First-principles data

NV in I4₁md / DFT (r2SCAN) / heat of formation: -1.33 eV atom⁻¹; vs expt.: NV (B1, Fm-3m): formation enthalpy -217.3 kJ/mol
H₄Li₃Rh in Cmcm / DFT (r2SCAN) / avg. on-site spring constant k of Li: 47 N/m / avg. on-site spring constant k of Rh: 322 N/m / avg. on-site spring constant k of H: 86 N/m